According to PBEsol on HSE06 geometries, the Ga–vacancy complex (GaAl–VN) in wurtzite AlN (space group P6_3mc, No. 186) (charge +2, spin 1/2, about Cs symmetry, nucleus: N with 3 Al at 1.88 to 1.91 Å and 1 Ga at 1.90 Å, 1.9 Å from the atom with the most spin) has a ¹⁴N Fermi contact hyperfine constant of 4.71 MHz, a ¹⁴N anisotropic hyperfine constant b (A∥ = a + 2b) of 2.51 MHz, a ¹⁴N quadrupole coupling constant e²qQ/h of 1.49 MHz and a Voronoi atomic spin population ρ of 0.048 electrons.